DFT results

| Formula | Case | Functional | Remark | Result |
|---|---|---|---|---|
| HI adspecies on the Al termination of Ni2Al3(10-11) | - | detailed balance with unit sticking on r2SCAN+rVV10//rev-vdW-DF2 | the same calculation in rev-vdW-DF2 missed its lab check on binding energies; some starts fell apart, so it may be short-lived | log₁₀ of the desorption rate coefficient in s⁻¹ at 200 °C 10.6; log₁₀ of the desorption rate coefficient in s⁻¹ at 300 °C 11.2; log₁₀ of the desorption rate coefficient in s⁻¹ at 400 °C 11.7 |
| O2 adsorbed on Al/Cu-terminated η2-CuAl(001) (axes b < c < a) | - | detailed balance with unit sticking on rev-vdW-DF2 | this method missed its lab check on binding energies; some starts fell apart, so it may be short-lived | log₁₀ of the desorption rate coefficient in s⁻¹ at 200 °C -20.1; log₁₀ of the desorption rate coefficient in s⁻¹ at 300 °C -13.8; log₁₀ of the desorption rate coefficient in s⁻¹ at 400 °C -9.3 |
| CHCCHCO(ads) on Rh(100) | - | detailed balance with unit sticking on r2SCAN+rVV10//rev-vdW-DF2 | the same calculation in rev-vdW-DF2 missed its lab check on binding energies | log₁₀ of the desorption rate coefficient in s⁻¹ at 200 °C -33.9; log₁₀ of the desorption rate coefficient in s⁻¹ at 300 °C -24.6; log₁₀ of the desorption rate coefficient in s⁻¹ at 400 °C -18.1 |
| CH2NCCH adsorbed on Al/Cu-terminated θ-CuAl2(101) | - | detailed balance with unit sticking on RPBE//rev-vdW-DF2 | the same calculation in rev-vdW-DF2 missed its lab check on binding energies | log₁₀ of the desorption rate coefficient in s⁻¹ at 200 °C 1.9; log₁₀ of the desorption rate coefficient in s⁻¹ at 300 °C 4.8; log₁₀ of the desorption rate coefficient in s⁻¹ at 400 °C 6.8 |
| Ru(Me-amd)2(CO)2 adsorbed on Al-terminated RuAl(100) | Me-amd: N,N'-dimethylacetamidinate | detailed balance with unit sticking on r2SCAN+rVV10//rev-vdW-DF2 | the same calculation in rev-vdW-DF2 missed its lab check on binding energies | log₁₀ of the desorption rate coefficient in s⁻¹ at 200 °C -1.6; log₁₀ of the desorption rate coefficient in s⁻¹ at 300 °C 2.5 |
| Al(C2H5)2F adspecies on the Al termination of NiAl(100) | - | detailed balance with unit sticking on RPBE//rev-vdW-DF2 | the same calculation in rev-vdW-DF2 missed its lab check on binding energies; some starts fell apart, so it may be short-lived | log₁₀ of the desorption rate coefficient in s⁻¹ at 200 °C 7.6; log₁₀ of the desorption rate coefficient in s⁻¹ at 300 °C 9.4; log₁₀ of the desorption rate coefficient in s⁻¹ at 400 °C 10.7 |
| CH3F on the Al-terminated (110) surface of D0₂₃ ZrAl3 | - | detailed balance with unit sticking on r2SCAN+rVV10//rev-vdW-DF2 | the same calculation in rev-vdW-DF2 missed its lab check on binding energies | log₁₀ of the desorption rate coefficient in s⁻¹ at 200 °C 11.5; log₁₀ of the desorption rate coefficient in s⁻¹ at 300 °C 11.9; log₁₀ of the desorption rate coefficient in s⁻¹ at 400 °C 12.2 |